DFT results

CCHCHCHO adsorbate on Ru(10-11) / rev-vdW-DF2 (remark: this method missed its lab check) / E_f [CH₄(g)/H₂O(g)/H₂(g) reference] 2.88 eV
SiH₂I on Ni-terminated δ-Ni₂Si(100), indexed with b < a < c / rev-vdW-DF2 (remark: this method missed its lab check; a pose with a barely broken bond is lower; some starts fell apart, so it may be short-lived) / E_f [SiH₄(g)/HI(g)/H₂(g) reference] -2.98 eV
CCC adsorbed on Si-terminated ZrSi2(021) (axes c < a < b) / r2SCAN+rVV10//rev-vdW-DF2 (remark: the same calculation in rev-vdW-DF2 missed its lab check) / formation energy referenced to gas-phase CH₄ and H₂ 5.15 eV
RhCl on the (111) surface of rhodium precovered with 6.0 CO species per nm², 1.01 nm² cell / rev-vdW-DF2 (remark: this method missed its lab check on clean surfaces) / formation energy referenced to solid Rh and gas-phase HCl and H₂ 0.13 eV / E_ads − E_ads(clean surface), positive if weaker -0.10 eV
an O vacancy near the interface of amorphous Al2O3 on amorphous SiO2, 4.1 Å into the amorphous Al2O3 from interface 2, at a site bonded to 3 Al, Fermi level at the VBM of amorphous Al2O3, against O2 molecules / HISS (remark: one site in one model; includes a wider rearrangement of the stack; not converged with the cell's size; an unsure charge correction; a lower structure may be missing; not checked against measurements) / formation energy of the +2 charge state -3.18 eV
C adatom on Ni(111) / rev-vdW-DF2 (remark: this method missed its lab check) / formation energy referenced to gas-phase CH₄ and H₂ 1.97 eV
molecular N₂ at an interstitial site in a-In-Zn-O (In:Zn atomic ratio 1:2), at a site beside a void where it rests at charge 0 as an N2 molecule, with N bonded to no metal, and N bonded to Zn at 2.39 Å, Fermi level at the conduction band minimum, against N2 gas / DD-PBE0 (remark: a learned potential made the glass; not checked against measurements; without dispersion; one site in one model; includes a lasting rearrangement of the glass) / energy required to form the defect in charge state 0 1.72 eV
near-interface H interstitial in the m-HfO₂(001)/a-SiO₂ stack, 0.5 Å into the amorphous SiO2 from interface 1, bonded to 1 O at charge +1, bonded to 2 Hf at charge -1, Fermi level at the VBM of monoclinic HfO2, against H2 molecules / r²SCAN (remark: one site in one model; not checked against measurements) / formation energy of the +1 charge state -2.93 eV